Computed values

With WC, we obtain for CoNiGa2Ge2 (P-4m2, No. 115) (remark: doubtful: it includes the strain energy of another functional's geometry) an enthalpy of mixing ΔH_mix from the P4/nmm end members CoGaGe and NiGaGe of 12.00 meV/atom.